Computed values

Crystal  Symmetry  Method  Result
LuZnPO  No. 166  r2SCAN+D3(BJ)-ATM  lowest optical phonon frequency at Γ (imaginary shown as negative) 81.86 cm⁻¹; average high-frequency dielectric constant 7.783; zero-frequency electronic refractive index (directional average) 2.790
Sr₃Sc₄O₉ (strontium scandium oxide)  No. 148  HSE06  lowest optical phonon frequency at Γ (imaginary shown as negative) -125.7 cm⁻¹